Calculated properties

When the reaction 1/2 [RhCl(CO)2]2(g) + 3/2 H2O2(g) → Rh(s) + 2 CO2(g) + HCl(g) + H2O(g) is calculated with rev-vdW-DF2 (remark: this method missed its lab check, putting depositions too far uphill), the electronic reaction energy is -5.10 eV, the reaction free energy with each gas at 1 bar (200 °C) is -6.30 eV, the reaction free energy with each gas at 1 bar (300 °C) is -6.53 eV and the reaction free energy with each gas at 1 bar (400 °C) is -6.75 eV.